First-principles data

r2SCAN+rVV10 run on Si(100)-(2×1), with one H on each dimer atom, carrying the product of MoOCl4 → MoOCl3* + Cl* (opening one of the surface's Si-Si bonds), reaction MoCl3(μ-O)* + H2 → MoHCl2(μ-O)* + HCl, 1.18 nm² cell (remark: not checked against measurements; a lower path may exist; the precursor's own reaction is doubtful) finished: reaction barrier from the adsorbed state = 0.95 eV, transition-state energy relative to the separated reactants = 0.89 eV, largest step barrier relative to a minimum on the path = 1.19 eV
HSE06-D3(BJ)//r2SCAN+rVV10 run on model native oxide of Mo: a-MoO3, 4.1 OH nm⁻², reaction C4H12NOSi* + H2 → C4H13NOSi + H* at a full inhibitor layer of bis(dimethylamino)dimethylsilane (bound by SiMe2(NMe2)2 + H* → SiC4H12N* + C2H7N; 2.0 per nm²), 1.46 nm² cell (remark: r2SCAN+rVV10 missed its lab check on layers' densities and losses; one patch of a glass that a learned potential made) finished: reaction barrier from the adsorbed state = 2.05 eV, transition-state energy relative to the separated reactants = 1.90 eV, ΔE, separated reactants → adsorbed products = 0.49 eV, reaction energy between isolated reactants and isolated products = 2.12 eV, product desorption energy = 1.63 eV
rev-vdW-DF2//r2SCAN+rVV10 run on H-covered Si0.5Ge0.5(100)-(2×1) in which both atoms of every dimer carry one H each, reaction Ge-H* + SiH3Cl → Ge-SiH3* + HCl, 1.22 nm² cell (remark: r2SCAN+rVV10 missed its lab check on barriers; one random arrangement of the alloy) finished: reaction barrier from the adsorbed state = 1.56 eV, transition-state energy relative to the separated reactants = 1.29 eV
RPBE//r2SCAN+rVV10 run on Ru(0001) precovered with one monolayer of H in threefold fcc hollows, reaction Ru(dmbd)(CO)3 → Ru(dmbd)(CO)2* + CO* (Ru(dmbd)(CO)3 = tricarbonyl(2,3-dimethylbutadiene)ruthenium), 1.01 nm² cell (remark: r2SCAN+rVV10 missed its lab check on barriers; the saddle may be that of another motion) finished: reaction barrier from the adsorbed state = 1.72 eV, transition-state energy relative to the separated reactants = 2.10 eV
optB88-vdW//r2SCAN+rVV10 run on NiSi(010) (bare, space group Pnma, shortest axis b), reaction Mo(CO)6 → Mo(CO)5* + CO*, 1.13 nm² cell (remark: r2SCAN+rVV10 missed its lab check on barriers; a lower path may exist; the slab has a lower form) finished: reaction barrier from the adsorbed state = 0.83 eV, transition-state energy relative to the separated reactants = -0.20 eV
rev-vdW-DF2//r2SCAN+rVV10 run on β-Si3N4(0001) slab carrying 6.0 OH and 6.0 NH surface groups per nm², reaction O-H* + Ru(C6H6)(chd) → O-Ru(chd)(C6H6·H)* (Ru(C6H6)(chd) = (benzene)(1,3-cyclohexadiene)ruthenium), 1.50 nm² cell (remark: r2SCAN+rVV10 missed its lab check on barriers; a lower path may exist; the slab has a lower form) finished: reaction barrier from the adsorbed state = 1.43 eV, transition-state energy relative to the separated reactants = 0.81 eV
r2SCAN+rVV10 run on amorphous SiO2 with 4.1 OH per nm², reaction AlH3(NMe3) → AlH3* + NMe3 (AlH3(NMe3) = trihydrido(trimethylamine)aluminium), 1.45 nm² cell (remark: this method missed its lab check on barriers; one patch of a glass that a learned potential made; the saddle may be that of another motion; the slab has a lower form) finished: reaction barrier from the adsorbed state = 0.93 eV, transition-state energy relative to the separated reactants = -0.24 eV
rev-vdW-DF2//r2SCAN+rVV10 run on disordered RuO2 layer on Ru(0001), with 3.8 OH per nm² (a model of ruthenium's native oxide), reaction Ru(EtCp)2 → C14H17Ru* + H* (by C-H scission; Ru(EtCp)2 = bis(ethylcyclopentadienyl)ruthenium), 1.57 nm² cell (remark: r2SCAN+rVV10 missed its lab check on barriers; an approximate top, which may be no true saddle; its electronic state is in doubt; one patch of a glass that a learned potential made) finished: reaction barrier from the adsorbed state = 0.84 eV, transition-state energy relative to the separated reactants = -0.19 eV
HSE06-D3(BJ)//r2SCAN+rVV10 run on Co native oxide surface model: wurtzite CoO(0001), 5.7 OH/nm², all bridging, reaction RuCpEt(CO)2 → C9H9O2Ru* + H* (by C-H scission; RuCpEt(CO)2 = dicarbonyl(cyclopentadienyl)(ethyl)ruthenium), 1.40 nm² cell (remark: r2SCAN+rVV10 missed its lab check on barriers; a lower path may exist) finished: reaction barrier from the adsorbed state = 1.24 eV, transition-state energy relative to the separated reactants = 0.42 eV
optB88-vdW//r2SCAN+rVV10 run on Cu(111) (clean surface), reaction SiMe2Cl2 → SiC2H6Cl* + Cl* (SiMe2Cl2 = dichlorodimethylsilane), 0.88 nm² cell (remark: r2SCAN+rVV10 missed its lab check on barriers) finished: reaction barrier from the adsorbed state = 0.95 eV, transition-state energy relative to the separated reactants = 0.44 eV
r2SCAN+rVV10 run on Co(0001) (clean surface), reaction Mo(cht)(CO)3 → C10H7MoO3* + H* (by C-H scission; Mo(cht)(CO)3 = tricarbonyl(cycloheptatriene)molybdenum), 0.84 nm² cell (remark: this method missed its lab check on barriers; a higher saddle may lie on the way; a lower path may exist; crowded by its periodic images; other bonds change too) finished: reaction barrier from the adsorbed state = 1.05 eV, transition-state energy relative to the separated reactants = -1.83 eV
rev-vdW-DF2//r2SCAN+rVV10 run on bare cubic TaN(100), distorted, reaction [C2H3O2]* + HfCl4 → Cl* + [C2H3O2]HfCl3* at a full inhibitor layer of acetic acid (bound by AcOH → C2H3O2* + ½ H2; 5.2 per nm²), 1.54 nm² cell (remark: not checked against measurements; its electronic state is in doubt; the ideal slab's distortion is peculiar to this cell) finished: reaction barrier from the adsorbed state = 0.98 eV
optB88-vdW//r2SCAN+rVV10 run on clean (001) surface of C54-TiSi2, reaction C5H7O2* + H2 → Hacac + H* at a full inhibitor layer of acetylacetone (enol) (bound by Hacac → C5H7O2* + H*; 2.6 per nm²), 1.57 nm² cell (remark: r2SCAN+rVV10 missed its lab check on layers' densities and losses; from a constrained structure, not a true saddle; the slab has a lower form) finished: reaction barrier from the adsorbed state = 1.10 eV, transition-state energy relative to the separated reactants = 1.01 eV
ωB97M-V//r2SCAN+rVV10 run on a-HfO2 with 6.7 F/nm², reaction F* + HfCp(NMe2)3 → NMe2* + Hf(C5H5)F(NMe2)2 (HfCp(NMe2)3 = (cyclopentadienyl)tris(dimethylamido)hafnium), 1.19 nm² cell (remark: r2SCAN+rVV10 missed its lab check on barriers; one patch of a glass that a learned potential made; the saddle may be that of another motion; the slab has a lower form) finished: reaction barrier from the adsorbed state = 1.21 eV, transition-state energy relative to the separated reactants = -1.35 eV
RPBE//r2SCAN+rVV10 run on clean TiN(100), reaction C2H5S* → C2H5* + S* at a full inhibitor layer of diethyl disulfide (bound by Et2S2 → 2 C2H5S*; 2.8 per nm²), 1.78 nm² cell (remark: r2SCAN+rVV10 missed its lab check on layers' densities and losses; a lower path may exist) finished: activation energy E_a = 2.18 eV
HSE06-D3(BJ)//r2SCAN+rVV10 run on AlN(0001) with 0.75 ML NH2 + 0.25 ML NH3 on the surface Al atoms, reaction Mo(PhEt)2 → Mo(PhEt)* + PhEt (Mo(PhEt)2 = bis(ethylbenzene)molybdenum), 1.00 nm² cell (remark: r2SCAN+rVV10 missed its lab check on barriers; a higher saddle may lie on the way; a lower path may exist; an unconfirmed saddle; the polar slab has an unscreened field) finished: reaction barrier from the adsorbed state = 2.14 eV
HSE06-D3(BJ)//r2SCAN+rVV10 run on amorphous Ta2O5 with an OH density of 4.7 nm⁻² and an adsorbed O-Mo(C6H6)(C6H6·H)* left by O-H* + Mo(C6H6)2, reaction Mo(C6H6)(C6H6·H)* + H2 → MoH(C6H6)(C6H6·H)* + H* (with that H on an atom that held the fragment), 1.27 nm² cell (remark: not checked against measurements; a lower path may exist; its electronic state is in doubt; one patch of a glass that a learned potential made; the slab has a lower form) finished: reaction barrier from the adsorbed state = 1.24 eV, transition-state energy relative to the separated reactants = 1.14 eV
optB88-vdW//r2SCAN+rVV10 run on hydroxylated (0001) surface of hexagonal La2O3 with 10.0 OH groups per nm², reaction MoCl5 → MoCl4* + Cl* at a full inhibitor layer of aniline (bound by aniline + OH* → C6H6N* + H2O; 3.3 per nm²), 1.20 nm² cell (remark: not checked against measurements; a higher saddle may lie on the way; an unconfirmed saddle; other bonds change too; the adsorbed precursor is ionized, so this holds only at about one per cell; the inhibitors move aside, over an unknown barrier; the slab has a lower form; the surface has many forms, and lower ones may exist) finished: reaction barrier from the adsorbed state = 0.81 eV
rev-vdW-DF2//r2SCAN+rVV10 run on Pt(111) (clean surface), reaction C4H7O* → C3H7* + CO* at a full inhibitor layer of butanal (bound by butanal → C4H7O* + ½ H2; 5.4 per nm²), 1.67 nm² cell (remark: r2SCAN+rVV10 missed its lab check on layers' densities and losses; the reference surface relaxed to a lower form) finished: activation energy E_a = 1.69 eV
rev-vdW-DF2//r2SCAN+rVV10 run on clean NiAl(110), reaction Hf(MeCp)2Me(OMe) → Hf(MeCp)2Me* + OMe* (Hf(MeCp)2Me(OMe) = methoxo(methyl)bis(methylcyclopentadienyl)hafnium), 0.92 nm² cell (remark: r2SCAN+rVV10 missed its lab check on barriers; a lower path may exist; crowded by its periodic images) finished: reaction barrier from the adsorbed state = 1.29 eV, transition-state energy relative to the separated reactants = 0.24 eV
rev-vdW-DF2//r2SCAN+rVV10 run on bare W(110), reaction SiMe2(tBu)(NMe2) → C8H20NSi* + H* (by C-H scission; SiMe2(tBu)(NMe2) = (tert-butyl)(dimethylamino)dimethylsilane), 1.13 nm² cell (remark: r2SCAN+rVV10 missed its lab check on barriers) finished: reaction barrier from the adsorbed state = 0.36 eV, transition-state energy relative to the separated reactants = -0.59 eV
rev-vdW-DF2//r2SCAN+rVV10 run on hydroxylated monoclinic ZrO2(-111), with 4.5 bridging OH per nm², carrying the product of O-H* + Ru(dmpd)2 → O-Ru(dmpd)* + Hdmpd, reaction Ru(dmpd)* + H2 → RuH(dmpd)* + H* (with that H on an atom that held the fragment), 1.33 nm² cell (remark: not checked against measurements; includes a rearrangement of the surface; the precursor's own reaction is doubtful) finished: reaction barrier from the adsorbed state = 0.82 eV
r2SCAN+rVV10 run on O-precovered Mo(110) (θ = 0.5 ML, threefold hollows, 2×1 structure), reaction HfCp(NMe2)3 → C11H22HfN3* + H* (by C-H scission, on the surface's metal atoms; HfCp(NMe2)3 = (cyclopentadienyl)tris(dimethylamido)hafnium), 1.12 nm² cell (remark: this method missed its lab check on barriers; a lower path may exist; crowded by its periodic images; other bonds change too) finished: reaction barrier from the adsorbed state = 0.78 eV
rev-vdW-DF2//r2SCAN+rVV10 run on bare β-Mo2N(001), reaction MoCl5 → MoCl4* + Cl*, 1.44 nm² cell (remark: r2SCAN+rVV10 missed its lab check on barriers; its electronic state is in doubt; r2SCAN+rVV10's magnetism here may be an artefact; the slab has a lower form) finished: reaction barrier from the adsorbed state = 0.32 eV, transition-state energy relative to the separated reactants = -6.10 eV
optB88-vdW//r2SCAN+rVV10 run on amorphous TiO2 with 4.1 OH per nm² after the reaction O-H* + MoO2(acac)2 → O-MoO2(acac)* + Hacac, reaction MoO2(acac)* + H2 → (MoO2(acac)·H2)* (with its H-H bond parted), 1.46 nm² cell (remark: not checked against measurements; one patch of a glass that a learned potential made; the precursor's own reaction is doubtful) finished: reaction barrier from the adsorbed state = 2.10 eV, transition-state energy relative to the separated reactants = 1.97 eV